compound  case  theory  remark  enthalpy relative to the separated reactants at 298 K [kJ mol⁻¹]
the reactant complex of the gas-phase ligand exchange SnH3Cl + BH3 → SnH4 + BH2Cl  singlet  PW6B95-D3(BJ)//ωB97X-D3(BJ)  not checked against measurements  -68.6